Computed values

## 2H-WSe2, pair made of a Nb-on-W substitution and H at an interstitial site, 2H polytype, at the measured lattice, charge 0, atom: Nb with 1 H at 1.98 Å, 6 Se at 2.55 to 2.59 Å and 2 W at 3.27 Å, part of the defect
r2SCAN ΔSCF results
remark: such values missed their lab check, which had only other elements
Nb 3d core-level shift with respect to Nb_W in the -1 charge state: 0.69 eV
initial-state contribution to the Nb 3d core-level shift relative to substitutional Nb on the W site in charge state -1: 0.65 eV
final-state component of the Nb 3d CLS (vs. Nb_W with q = -1): 0.04 eV

## monoclinic HfO2 (P21/c, monoclinic), pair made of a La-on-Hf substitution and a Nb-on-Hf substitution, charge 0, atom: Nb with 7 O at 1.87 to 2.24 Å, part of the defect
HSE06 ΔSCF on r2SCAN geometries results
remark: such values missed their lab check, which had only other elements
Nb 3d core-level shift with respect to Nb_Hf in the +1 charge state: -0.36 eV